DFT results

The (10-11) surface of Y2Mg17 [R-3m] (ending in 2 Mg over Y, 2 Mg, Mg and Mg) was studied in DFT-r2SCAN, where its WF equals 3.6 eV. Within r2SCAN+rVV10, a (112)-oriented surface of kesterite Cu2ZnGeTe4 (4 Te termination above Cu2ZnGe) is found to have a WF of 5.7 eV. Within DFT-r2SCAN, a (101)-oriented surface of AlV2O4 [I41/amd] (a half layer of V termination above Al) is found to have a WF of 2.8 eV. A (100)-oriented surface of tetragonal copper manganese arsenide (MnCuAs termination above MnCuAs) was studied in DFT-r2SCAN, where its WF equals 4.2 eV.